Simulation summary

thermal ALD of RuAl on Al/Ru-terminated RuAl(110) from Ru(C6H6)(chd), then AlH3(N(CH3)3), doses: 10 Pa for 2 s then 100 Pa for 10 s, with 5 s purges, chd: 1,3-cyclohexadiene | a mean-field microkinetic model on RPBE//rev-vdW-DF2 (worse than guessing on published processes) (remark: this model missed its lab check; the model has no sink for the precursor's carbon, so any that stays limits growth; the cycles deposit an excess of the co-reactant's metal; the co-reactant alone keeps depositing its own metal) | net Al growth per cycle (100 °C): 1500 atoms/nm² | net Ru growth per cycle (100 °C): 0.00 atoms/nm²